Relaxed structures from a DFT study of these cases:
- interstitial F in MoP (P-6m2)
- a neutral Mo vacancy in MoP (P-6m2)
- F trapped at a vacancy of Mo in MoP (P-6m2)
- a neutral P vacancy in MoP (P-6m2)
- F trapped at a vacancy of P in MoP (P-6m2)
- F migration by the interstitial mechanism in MoP (P-6m2)

They can include metastable forms, forms that only their symmetry keeps from distorting, and reference structures, such as a clean host or a free molecule. Many lattices were held, and may come from another functional. Learned potentials proposed many of the starting structures, and made any amorphous part.

A supercell (1 F, 64 Mo and 64 P atoms), relaxed in r2SCAN:
129
Lattice="0 0 12.725 12.9422 0 0 -6.4711 11.2082 0" pbc="T T T"
Mo 3.266 0.017 0.013
Mo 6.469 0.001 0.004
Mo 9.677 0.016 0.013
Mo -1.624 2.815 0.008
Mo 1.624 2.814 0.007
Mo 4.855 2.8 0.003
Mo 8.087 2.801 0.004
Mo -3.229 5.59 0.007
Mo 0.001 5.603 -0.001
Mo 3.227 5.591 0.007
Mo 6.471 5.567 0.013
Mo -1.603 8.406 0.007
Mo 1.602 8.404 0.007
P -0.002 1.863 1.591
P 3.234 1.877 1.601
P 6.469 1.868 1.599
P 9.704 1.877 1.6
P -1.614 4.673 1.596
P 1.61 4.673 1.597
P 4.843 4.665 1.601
P 8.095 4.665 1.603
P -3.242 7.475 1.589
P -0.002 7.465 1.596
P 3.237 7.475 1.591
P 6.469 7.471 1.592
P -4.854 10.275 1.591
P -1.612 10.27 1.603
P 1.607 10.27 1.6
P 4.85 10.275 1.592
Mo 3.236 0 3.18
Mo 6.472 0 3.18
Mo 9.704 0 3.18
Mo -1.615 2.802 3.18
Mo 1.615 2.802 3.18
Mo 4.852 2.801 3.18
Mo 8.088 2.8 3.18
Mo -3.232 5.606 3.18
Mo -0.001 5.603 3.18
Mo 3.234 5.604 3.18
Mo 6.47 5.602 3.18
Mo -1.619 8.4 3.18
Mo 1.618 8.402 3.18
Mo 4.856 8.406 3.18
Mo 8.087 8.406 3.18
Mo 6.472 11.204 3.18
P -0.002 1.864 4.77
P 3.234 1.877 4.76
P 6.469 1.868 4.761
P 9.704 1.877 4.76
P -1.614 4.673 4.764
P 1.61 4.673 4.764
P 4.843 4.665 4.76
P 8.095 4.666 4.758
P -3.242 7.475 4.772
P -0.002 7.465 4.764
P 3.237 7.475 4.769
P 6.469 7.471 4.769
P -4.854 10.275 4.769
P -1.612 10.27 4.758
P 1.607 10.27 4.76
P 4.85 10.275 4.768
Mo 3.266 0.017 6.347
Mo 9.677 0.016 6.347
Mo 6.471 5.567 6.347
Mo 6.47 0.001 6.357
Mo -1.624 2.814 6.354
Mo 1.624 2.814 6.354
Mo 4.855 2.8 6.358
Mo 8.086 2.801 6.357
Mo 0.001 5.602 6.362
Mo 3.227 5.591 6.353
Mo 9.713 5.59 6.353
Mo -1.603 8.406 6.354
Mo 1.602 8.404 6.353
Mo 4.855 8.406 6.368
Mo 8.085 8.407 6.369
Mo 6.471 11.205 6.369
P -0.002 1.91 7.905
P 3.237 1.88 7.945
P 9.702 1.88 7.944
P 4.842 4.661 7.945
P 8.097 4.662 7.945
P 6.469 7.373 7.895
P -3.2 7.451 7.904
P 3.197 7.451 7.905
P -4.769 10.324 7.896
P -1.608 10.27 7.945
P 1.604 10.27 7.943
P 4.767 10.323 7.896
P 6.47 1.867 7.954
P -1.622 4.668 7.959
P 1.619 4.668 7.959
P -0.001 7.475 7.959
Mo 3.251 0.007 9.543
Mo 9.693 0.007 9.543
Mo -0.003 0.19 9.544
Mo -1.61 2.795 9.543
Mo 1.61 2.795 9.543
Mo 4.851 2.803 9.543
Mo 8.091 2.803 9.543
Mo -3.237 5.612 9.543
Mo 0 5.603 9.543
Mo 3.237 5.613 9.543
Mo 6.472 5.586 9.542
Mo -4.687 8.309 9.543
Mo 4.686 8.312 9.543
Mo -1.627 8.402 9.543
Mo 1.627 8.402 9.543
F 6.473 9.337 9.543
Mo -0.001 11.204 9.543
P 3.237 1.88 11.14
P 6.47 1.867 11.132
P 9.702 1.88 11.142
P -1.622 4.668 11.127
P 1.619 4.668 11.127
P 4.843 4.662 11.14
P 8.096 4.662 11.14
P -0.002 7.475 11.127
P -1.608 10.27 11.14
P 1.604 10.27 11.142
P -0.002 1.911 11.18
P 6.469 7.373 11.19
P -3.2 7.45 11.182
P 3.196 7.45 11.181
P -4.77 10.324 11.189
P 4.767 10.323 11.189
Mo 4.856 8.406 12.717
Mo 8.085 8.407 12.716
Mo 6.471 11.205 12.716

A supercell (1 F, 63 Mo and 64 P atoms), relaxed in r2SCAN:
128
Lattice="0 0 12.725 12.9422 0 0 -6.4711 11.2082 0" pbc="T T T"
Mo 3.232 0 0
F 11.626 0.761 0
Mo 1.634 2.818 0
Mo 4.843 2.8 0
Mo 8.088 2.802 -0.001
Mo -1.58 2.865 -0.001
Mo -3.229 5.605 0
Mo -0.011 5.587 0
Mo 3.233 5.605 0
Mo 6.467 5.614 0
Mo -4.855 8.409 0
Mo -1.616 8.405 0
Mo 1.626 8.424 0
Mo 4.847 8.384 0
Mo 3.2 11.144 -0.001
Mo 0.002 11.202 0
P 3.228 1.857 1.582
P 6.462 1.867 1.59
P 9.673 1.887 1.612
P -1.623 4.676 1.61
P 1.615 4.688 1.6
P 4.853 4.67 1.589
P 8.085 4.678 1.59
P -3.232 7.481 1.587
P 0.004 7.47 1.583
P 3.218 7.466 1.6
P 6.477 7.484 1.582
P -4.908 10.305 1.587
P -1.624 10.266 1.587
P 1.61 10.275 1.61
P 0.096 1.9 1.68
P 4.874 10.174 1.68
Mo 0.001 -0.001 3.164
Mo -1.609 2.807 3.18
Mo 1.65 2.834 3.203
Mo 4.849 2.797 3.181
Mo 8.082 2.806 3.184
Mo -3.239 5.611 3.18
Mo 0 5.613 3.186
Mo 3.233 5.605 3.184
Mo 6.473 5.61 3.181
Mo -4.846 8.412 3.178
Mo -1.616 8.405 3.18
Mo 1.61 8.402 3.186
Mo 4.841 8.362 3.203
Mo -3.237 11.198 3.178
Mo -0.008 11.207 3.18
Mo 3.235 11.197 3.18
P 0.005 1.886 4.784
P 3.247 1.86 4.781
P 6.468 1.868 4.771
P 9.705 1.868 4.772
P -1.625 4.672 4.771
P 1.615 4.688 4.787
P 4.855 4.669 4.772
P 8.088 4.672 4.771
P -3.237 7.473 4.77
P -0.008 7.476 4.776
P 3.218 7.465 4.787
P 6.484 7.466 4.781
P -4.845 10.269 4.771
P -1.62 10.274 4.77
P 1.612 10.279 4.771
P 4.839 10.26 4.784
Mo 6.471 -0.001 6.362
Mo 9.701 0.002 6.362
Mo 1.63 2.81 6.362
Mo 4.862 2.803 6.362
Mo 8.088 2.802 6.362
Mo 11.319 2.805 6.362
Mo -3.236 5.604 6.362
Mo -0.008 5.61 6.362
Mo 3.239 5.602 6.362
Mo 6.475 5.595 6.362
Mo -4.846 8.403 6.362
Mo -1.622 8.408 6.362
Mo 1.609 8.41 6.362
Mo 4.852 8.391 6.362
Mo -6.467 11.205 6.362
Mo -3.229 11.203 6.362
P 0.004 1.887 7.941
P 3.247 1.86 7.944
P 1.615 4.688 7.938
P -0.008 7.476 7.948
P 3.218 7.465 7.938
P 6.484 7.466 7.944
P 4.839 10.26 7.94
P 6.468 1.868 7.953
P 9.706 1.868 7.952
P -1.625 4.672 7.953
P 4.855 4.669 7.952
P 8.087 4.672 7.953
P -3.237 7.473 7.955
P -4.845 10.269 7.954
P -1.62 10.274 7.955
P 1.612 10.279 7.953
Mo -1.609 2.807 9.545
Mo 1.65 2.834 9.522
Mo 4.849 2.797 9.544
Mo 8.082 2.806 9.54
Mo -3.239 5.611 9.544
Mo 0 5.613 9.538
Mo 3.233 5.605 9.541
Mo 6.473 5.61 9.544
Mo -4.846 8.412 9.547
Mo -1.616 8.405 9.545
Mo 1.61 8.402 9.539
Mo 4.841 8.362 9.522
Mo -3.237 11.198 9.546
Mo -0.008 11.207 9.544
Mo 3.235 11.197 9.545
Mo 0.001 -0.001 9.561
P 0.097 1.9 11.044
P 4.874 10.174 11.045
P 3.228 1.857 11.143
P 6.462 1.867 11.135
P 9.673 1.886 11.111
P -1.623 4.676 11.115
P 1.614 4.688 11.124
P 4.853 4.67 11.135
P 8.085 4.678 11.135
P -3.232 7.481 11.137
P 0.004 7.469 11.141
P 3.218 7.466 11.124
P 6.477 7.484 11.143
P -4.908 10.305 11.137
P -1.624 10.266 11.137
P 1.609 10.275 11.115

A supercell (1 F, 64 Mo and 63 P atoms), relaxed in r2SCAN:
128
Lattice="0 0 12.725 12.9422 0 0 -6.4711 11.2082 0" pbc="T T T"
Mo 3.228 0.006 0
Mo 6.476 0.001 0.005
Mo 9.721 0.005 0
Mo 4.844 2.803 0.003
Mo 8.103 2.802 0.003
Mo -3.227 5.594 0.003
Mo 0.004 5.591 0
Mo 3.235 5.593 0.003
Mo 6.474 5.604 0.002
Mo -4.857 8.416 0.003
Mo -1.615 8.403 0.005
Mo 1.622 8.405 0.005
Mo 4.864 8.415 0.004
F -0.004 1.874 1.135
P 3.21 1.869 1.601
P 6.472 1.879 1.593
P 9.732 1.869 1.601
P -1.604 4.649 1.601
P 1.608 4.647 1.602
P 4.853 4.669 1.596
P 8.092 4.67 1.594
P -3.243 7.468 1.593
P 0.002 7.462 1.597
P 3.245 7.468 1.594
P 6.473 7.475 1.596
P -4.866 10.298 1.601
P -1.624 10.279 1.597
P 1.629 10.279 1.598
P 4.869 10.296 1.602
Mo 3.218 0.011 3.187
Mo 6.476 0.004 3.183
Mo 9.73 0.012 3.188
Mo 1.672 2.829 3.23
Mo 4.854 2.801 3.184
Mo 8.095 2.801 3.183
Mo 11.274 2.832 3.228
Mo -3.23 5.601 3.183
Mo 0.003 5.58 3.188
Mo 3.237 5.601 3.185
Mo 6.475 5.603 3.186
Mo -4.851 8.409 3.184
Mo -1.618 8.402 3.183
Mo 1.625 8.404 3.183
Mo 4.858 8.409 3.185
Mo 6.475 11.148 3.23
P 0 1.868 4.657
P 3.233 1.887 4.787
P 6.473 1.869 4.772
P 9.711 1.887 4.787
P -1.63 4.658 4.786
P 1.632 4.658 4.787
P 4.855 4.67 4.778
P 8.091 4.67 4.777
P -3.235 7.472 4.772
P 0.001 7.464 4.771
P 3.237 7.473 4.773
P 6.473 7.472 4.779
P -4.869 10.269 4.787
P -1.623 10.279 4.769
P 1.626 10.279 4.771
P 4.871 10.269 4.787
Mo 0.003 0.029 6.37
Mo 3.231 0.004 6.365
Mo 9.717 0.005 6.366
Mo -1.589 2.786 6.37
Mo 1.595 2.787 6.37
Mo 4.861 2.801 6.367
Mo 8.089 2.802 6.367
Mo -3.234 5.606 6.367
Mo 0.002 5.594 6.366
Mo 3.24 5.606 6.367
Mo 6.476 5.603 6.367
Mo -4.847 8.402 6.367
Mo -1.614 8.407 6.363
Mo 1.619 8.407 6.363
Mo 4.855 8.403 6.367
Mo 0.003 11.206 6.363
P 0.001 1.869 7.963
P 3.229 1.871 7.953
P 6.473 1.862 7.959
P 9.715 1.871 7.954
P -1.615 4.663 7.954
P 1.617 4.663 7.952
P 4.854 4.67 7.955
P 8.09 4.671 7.956
P -3.228 7.476 7.959
P 0.001 7.469 7.954
P 3.231 7.476 7.956
P 6.473 7.474 7.956
P -4.857 10.28 7.953
P -1.621 10.277 7.955
P 1.622 10.277 7.955
P 4.86 10.28 7.952
Mo 0.004 0.005 9.541
Mo 3.233 0.003 9.544
Mo 9.716 0.002 9.544
Mo -1.61 2.799 9.541
Mo 1.616 2.799 9.541
Mo 4.857 2.801 9.546
Mo 8.092 2.802 9.546
Mo -3.232 5.604 9.546
Mo 0.004 5.597 9.544
Mo 3.238 5.605 9.546
Mo 6.474 5.604 9.548
Mo -4.849 8.406 9.546
Mo -1.614 8.407 9.549
Mo 1.621 8.406 9.549
Mo 4.855 8.406 9.546
Mo 0.002 11.206 9.549
P 0.002 1.868 11.145
P 3.238 1.876 11.135
P 6.472 1.87 11.142
P 9.707 1.876 11.135
P -1.623 4.668 11.135
P 1.627 4.667 11.135
P 4.854 4.671 11.134
P 8.09 4.671 11.134
P -3.236 7.472 11.142
P 0.002 7.467 11.14
P 3.238 7.472 11.142
P 6.472 7.473 11.134
P -4.858 10.271 11.136
P -1.621 10.277 11.142
P 1.624 10.277 11.139
P 4.862 10.27 11.135
Mo 1.656 2.822 12.7
Mo 11.291 2.822 12.701
Mo 6.474 11.167 12.701
